When BiVMoO7 (space group P21) is calculated with HSE06, the computed bandgap is 2.36 eV.
When alpha-Bi2O3 (space group P21/c) is calculated with r²SCAN+D4, the D_calc is 9.44 g/cm3 and the E_hull (compound itself excluded from the hull) is -48 meV/atom. When it is measured, the density is 9.4 g/cm³ (α, X-ray density).
When Zn13TiO14 (space group #1) is calculated with r²SCAN, the modulus of rigidity is 34 GPa and the elastic modulus is 95 GPa.
When CsSc3O5 (space group C2/m) is calculated with r²SCAN+rVV10, the volume is 15.3 Å^3/atom.
We ran r²SCAN on MnFe4Te4 (space group #25) and found that its computed E_g (direct) is 0.34 eV.
We ran RPBE on the (116) surface of LaPt2Si (space group I41/amd) (slab: large) and found that its adsorption energy of atomic hydrogen at the GGA-RPBE level is -0.33 eV, its CO adsorption energy using the revised PBE functional of Hammer, Hansen and Nørskov is -0.81 eV and its H adsorption energy minus CO adsorption energy (RPBE) is 0.48 eV.
We ran r²SCAN+rVV10 on the (112) surface of Rb2ZnO2 (space group #72) and found that its surface formation energy is 0.57 J/m^2.
When ordered InAs0.8P0.2 (space group #160) is calculated with the study of doping limits (r²SCAN, against HSE06's band edges), the n-type doping limit below the conduction band minimum is -1.20 eV.
We ran r²SCAN+D4 on the (0001) surface of Hf2N3H2 (space group #194) and found that its work function is 1.83 eV.
When ordered IrSb1.5As1.5 (space group #148) is calculated with r²SCAN+rVV10, the D_calc is 9.19 g/cm3, the E_hull (compound itself excluded from the hull) is 21 meV/atom and the cohesive energy E_c is 4.51 eV/atom.
When the (001) surface of PtTe4 (space group #10) is calculated with r²SCAN+rVV10, the surface formation energy is 0.34 J/m^2.
We ran r²SCAN on TmRu (space group #221) (remark: 4f moments left out) and found that its total magnetic moment per atom is 0.00 μB/atom.
When Pt3Sn2 (space group Cmcm) is calculated with r²SCAN, the volume is 18.9 Å^3/atom.
When BaPa3N3Te (space group P4/nmm) is calculated with r²SCAN, the bulk modulus B_0 is 68 GPa.
When LaScSiS (space group #63) is calculated with r²SCAN, the ΔE_f is -1.58 eV/atom.
When the (0001) surface of Pb3Ta2S4 (space group R-3m) is calculated with learned potential, on a structure that it relaxed and DFT didn't, the ΔE_O* (MLFF energy and relaxation, not DFT-relaxed) is 1.63 eV, the H2O adsorption energy from a machine learning potential (structure relaxed with that potential, not DFT) is -0.13 eV and the E_ads(O) − E_ads(H2O) (ML potential energies and geometry, not DFT-relaxed) is 1.77 eV.